{"compound": "bare Ru(0001)", "system": "reaction Ru(cymene)(chd) → Ru(cymene)* + chd* (Ru(cymene)(chd) = (1,3-cyclohexadiene)(p-cymene)ruthenium) at a full inhibitor layer of (dimethylamino)trimethylsilane (bound by SiMe3(NMe2) → SiC5H14N* + ½ H2; 1.9 per nm²), less one molecule per cell,, 1.57 nm² cell, gas at 10 Pa", "method": "transition-state theory on r2SCAN+rVV10", "remark": "not checked against measurements; a spectator ligand has slipped on or left its metal; an unconfirmed saddle; the product can fall back, so it assumes a further step that takes 1 s; with estimated vibrations", "log10 of the net rate per site in s⁻¹, ignoring competing reactions (150 °C)": -6.3, "log10 of the net rate per site in s⁻¹, ignoring competing reactions (250 °C)": -4.2, "log10 of the net rate per site in s⁻¹, ignoring competing reactions (350 °C)": -3.4}
{"compound": "the MnP-type NiSi(010) / 12.3 N atoms per nm² / MnP-type NiSi(010) junction", "system": "listed from the bottom up, close-packed rows parallel", "method": "r²SCAN", "remark": "an idealized interface; a lower structure may exist", "net Bader charge per area of the N [e/nm²]": -27.8}
{"compound": "Sn at the Cu(111)/Al-terminated wurtzite AlN(0001) coincidence interface", "system": "area per solute 0.72 nm², supercell with 13:9 surface cells, rotation angle 13.9°, in-plane strains in AlN of -2.2% and -2.2%", "method": "RPBE", "remark": "the same calculation in r2SCAN missed its lab check; an idealized interface, with no sites tried inside the AlN; the conductor would break within itself first; includes a transfer of charge that parted faces wouldn't have", "Rice-Wang change in the work of separation per solute atom (negative if embrittling) (solute on the AlN fracture surface) [eV]": -1.25}
{"compound": "La-doped layered hexagonal AlN (16.7% of cation sites, layers held flat)", "system": "lattice-matched in plane to wurtzite (0001), biaxially strained by 0%, one SQS supercell (Al₄₀La₈N₄₈)", "method": "r2SCAN+rVV10", "volume per cation site [Å³]": 23.72, "c/a ratio": 1.603, "mean in-plane stress (positive if tensile) [GPa]": -11.0}
{"compound": "gaseous GeCl3(NMe2)", "method": "PBE0-D3(BJ)", "dipole moment [D]": 2.66, "HOMO energy [eV]": -7.30, "computed HOMO-LUMO gap [eV]": 5.75, "zero-point energy [kJ/mol]": 228.1, "standard entropy at 298 K [J/(mol K)]": 425, "harmonic wavenumber of the strongest infrared band [cm-1]": 3000}
{"compound": "bare Cu(111)", "system": "ordered monolayer of the carboxylic acid C13H23F3O2 (R-COOH → RCOO* + ½ H2, R = 12,12,12-trifluorododecyl)", "method": "r2SCAN+rVV10 on rev-vdW-DF2 geometries", "remark": "this kind of calculation missed its lab check", "packing density with the lowest energy per molecule (out of 3.04, 3.64 and 4.55) [molecules/nm²]": 4.55}
{"compound": "Q³ α-cristobalite SiO₂(101) surface (4.9 SiOH nm⁻²)", "system": "gain peak (mostly the rock of CH3 bonded to N) in the infrared difference spectrum (after less before, reacting groups only, field normal to the surface, 20 cm-1 line width) of the step O-H* + SiMe2(NMe2)2 → O-SiMe2(NMe2)* + HNMe2, cell area 1.6 nm²", "method": "r2SCAN+rVV10", "remark": "not checked against measurements; the product may have lower forms", "infrared intensity gained (per cell, as that of one line of the same height) [km/mol]": 5.1}
{"compound": "clean tungsten (110) surface", "system": "reaction Ta(NtBu)(NMe2)3 → C10H26N4Ta* + H* (by C-H scission; Ta(NtBu)(NMe2)3 = (tert-butylimido)tris(dimethylamido)tantalum) at a full inhibitor layer of butanethiol (bound by BuSH → C4H9* + S* + ½ H2; 2.7 per nm²), less one molecule per cell,, supercell area 1.48 nm², p_gas = 10 Pa", "method": "transition-state theory on r2SCAN+rVV10", "remark": "not checked against measurements; an unconfirmed saddle; assumes that the H is carried off; the inhibitors move aside, over an unknown barrier; with estimated vibrations", "log10 of the net rate per site in s⁻¹, ignoring competing reactions (150 °C)": -0.9, "log10 of the net rate per site in s⁻¹, ignoring competing reactions (250 °C)": -2.1, "log10 of the net rate per site in s⁻¹, ignoring competing reactions (350 °C)": -2.8}
{"compound": "one Ru adatom at the A step of Pt(111), the step with a square microfacet", "method": "transition-state theory on r2SCAN+rVV10 with PBEsol's prefactor", "remark": "this method missed its lab check on barriers; the adatom is metastable, as it's lower once it enters or rearranges the surface; the slab's magnetism may be an artefact; the prefactor is assumed, and may be tenfold off", "rate per path of descending the step by exchange (25 °C) [s⁻¹]": 3.4e+08, "rate per path of descending the step by exchange (100 °C) [s⁻¹]": 2.1e+09, "rate per path of descending the step by exchange (250 °C) [s⁻¹]": 1.7e+10, "rate per path of descending the step by exchange (400 °C) [s⁻¹]": 5.2e+10}
{"compound": "clean Si(001)-2×1 with rebonded SB steps", "system": "reaction PH3(g) → PH2* + H* (dissociative adsorption) at the two atoms of the upper terrace's last dimer (bare Si and bare Si), 4.73 nm² cell", "method": "rev-vdW-DF2//r2SCAN+rVV10", "remark": "not checked against measurements; a bare dimer is flat rather than buckled in some state; a structure isn't fully relaxed; other bonds change too; the steps were kept buckled, though a level form with spins is lower in some methods", "reaction energy (from the separated reactants to the product) [eV]": -2.02}
{"compound": "the reaction cyclo[C(CH2CH3)CH2CH2CHCH]* → EtCpH* + H* on Si-terminated CoSi2(111)", "system": "EtCpH: 1-ethylcyclopentadiene", "method": "rev-vdW-DF2", "remark": "this method missed its lab check", "activation barrier from the adsorbed reactant [eV]": 0.85}
{"compound": "alpha-Al2O3", "space_group": "R-3c", "system": "C on O's site next to Ca on Al's site, charge +1, C1 symmetry, local vibrational mode: the highest of 2", "method": "RPBE at r2SCAN's lattice", "remark": "its lab check passed, but had no case like this", "harmonic wavenumber (80-site cell, one k-point) [cm-1]": 963}
{"compound": "amorphous InGaZnO4 (cooled at 270 K/ps)", "system": "O atom (bonded to 1 In, 1 Ga and 1 Zn; 3.66 Å from the defect) at interstitial H (charge +1; as a hydroxyl; nearest metals Zn at 2.3 Å, In at 2.6 Å, Ga at 2.6 Å, Zn at 2.7 Å and In at 3.0 Å)", "method": "LAK on r2SCAN geometries", "remark": "such values missed their lab check; a learned potential made the glass", "quadrupole coupling C_Q of ¹⁷O [MHz]": 5.02}
{"compound": "rhodium aluminide", "space_group": "Pm-3m", "system": "Rh monovacancy (V_{Rh})", "method": "r2SCAN + defect scattering theory", "remark": "not checked against measurements; may not be converged with the cell's size", "residual resistivity in the dilute limit [μΩ cm per at.%]": 5.18}
{"compound": "electron-induced loss of a singly charged hydrogen cation from gas-phase SiH₂(PH₃) leaving neutral SiH(PH₃) and 2 free electrons", "method": "B2GP-PLYP-D3(BJ)//ωB97X-D3(BJ)", "remark": "not checked against measurements", "thermochemical threshold energy at 0 K [eV]": 16.70}
{"compound": "clean Si0.25Ge0.75(001)-2×1", "system": "band of the symmetric Ge-H stretch of GeH3 bonded to Si (one mode per cell) at the reacting site after the step GeH4(g) → GeH3* + H* (at the two atoms of one dimer (bare Si and bare Si)), 2.5 nm² cell", "method": "GGA-PBEsol", "remark": "not checked against measurements; the product may have lower forms; rough, from few k-points", "infrared intensity (per cell, summed over both in-plane directions) [km/mol]": 98}
{"compound": "Al₂O₃ on InGaZn₄O₇ (both amorphous)", "system": "O atom (bonded to 1 Si at 1.65 Å, 1 Ga at 1.90 Å and 1 Zn at 2.17 Å; bonded to the added Si; 3.9 Å into the amorphous InGaZn4O7 from the interface) at Si on Zn's site with added H (charge +1; 2.6 Å into the amorphous InGaZn4O7 from the interface) in a stack", "method": "PBEsol ΔSCF on HSE06 geometries", "remark": "atoms' shifts narrowly missed their lab check; one small model of the interface; includes a wider rearrangement of the stack", "core-level O 1s binding-energy shift (relative to the mean line inside the amorphous InGaZn4O7 without the defect) [eV]": 1.80, "initial-state part of the O 1s shift (relative to the mean line inside the amorphous InGaZn4O7 without the defect) [eV]": 1.13, "final-state (screening) part of the O 1s shift (relative to the mean line inside the amorphous InGaZn4O7 without the defect) [eV]": 0.67}
{"compound": "amorphous Si3N4 with 4.3 NH2 and 4.3 NH per nm²", "system": "reaction N-H* + Ru(EtCp)2 → N-Ru(EtCp)* + EtCpH (Ru(EtCp)2 = bis(ethylcyclopentadienyl)ruthenium) at a full inhibitor layer of hexafluoroacetylacetone (enol) (bound by Hhfac + NH2* → C5HO2F6* + NH3; 1.7 per nm²), 1.16 nm² cell", "method": "optB88-vdW//r2SCAN+rVV10", "remark": "not checked against measurements; its edge-sharing tetrahedra may be unusually reactive; one patch of a glass that a learned potential made; the slab has a lower form", "transition-state energy (relative to the separated reactants) [eV]": 2.22, "activation barrier (from the adsorbed state) [eV]": 3.12, "shift of the transition-state energy by the inhibitor (inhibited less uninhibited surface, each at its best site) [eV]": 0.93, "reaction energy (from the separated reactants to the adsorbed products) [eV]": 1.64, "reaction energy (from the separated reactants to the separated products) [eV]": 3.11}
{"compound": "ruthenium aluminide", "space_group": "Pm-3m", "system": "random distribution of interstitial hydrogen, 2.8 defects per 100 lattice sites", "method": "GGA-PBEsol", "shortest distance from H to the nearest H [Å]": 2.45, "shortest distance from H to the nearest Al [Å]": 1.83, "shortest distance from H to the nearest Ru [Å]": 1.67, "shortest distance from Al to the nearest Al [Å]": 2.83, "shortest distance from Al to the nearest Ru [Å]": 2.51, "shortest distance from Ru to the nearest Ru [Å]": 2.90}
{"compound": "pair of neutral Mo and Ba atoms in vacuum", "system": "pair energy minus the sum of the isolated-atom energies, lowest state found", "method": "scalar-relativistic ωB97M-V", "remark": "not checked against measurements", "interaction energy (1.4 Å apart) [eV]": 50.32, "interaction energy (1.5 Å apart) [eV]": 32.19, "interaction energy (1.6 Å apart) [eV]": 20.28, "interaction energy (1.8 Å apart) [eV]": 7.387, "interaction energy (2 Å apart) [eV]": 2.256, "interaction energy (2.2 Å apart) [eV]": 0.706}
{"compound": "Hf₀.₅Zr₀.₅O₂ in the polar orthorhombic Pca2_1 structure with Nb replacing 12.5% of the cations and 3.12% of the cation sites left empty for charge compensation", "system": "no applied stress, one quasirandom Zr₁₄Hf₁₃Nb₄O₆₄ supercell, single-domain homogeneous reversal, Pbcm-mediated, O crossing from one side of the cation planes to the other", "method": "r2SCAN+rVV10", "remark": "not checked against measurements", "switching barrier [meV per formula unit]": 146.8, "energy of the reversed state relative to the start, with the dopants left in place [meV per formula unit]": 1.9, "spontaneous polarization (half the charge switched along c) [μC/cm²]": 67.1}
{"compound": "interstitial hydrogen in amorphous indium zinc oxide (In:Zn = 1:3)", "system": "sample #3, 153 atoms", "method": "DD-PBE0 + transition-state theory with r2SCAN prefactors", "remark": "a learned potential made the glass; the activation energy is too high, to judge by measurements", "log10 of the defect's diffusivity in cm²/s (charge +1, at 100 °C)": -21.0, "log10 of the defect's diffusivity in cm²/s (charge +1, at 200 °C)": -16.8, "log10 of the defect's diffusivity in cm²/s (charge +1, at 300 °C)": -14.0, "log10 of the defect's diffusivity in cm²/s (charge +1, at 400 °C)": -12.1}
{"compound": "gas-phase fragmentation of the MoF₃(NH₂)⁻ anion to F⁻ and neutral MoF₂(NH₂)", "method": "ωB97M-V//ωB97X-D3(BJ)", "remark": "not checked against measurements", "dissociation energy at 0 K [eV]": 2.84}
{"compound": "hydroxylated anatase TiO2(001), with 4.7 terminal OH per nm²", "system": "surface Ti atom (bonded to 5 O, and to O of the adsorbate; 1.6 Å below the adsorbate-free surface's top heavy atom) beside intact adsorbed iPrOH, coverage 0.78 per nm²", "method": "r2SCAN on r2SCAN+rVV10 geometries", "remark": "the real surface's full reconstruction is left out", "Bader charge of Ti (ground state) [e]": 2.34, "Bader charge of Ti (with the core hole, counting its charge) [e]": 2.13}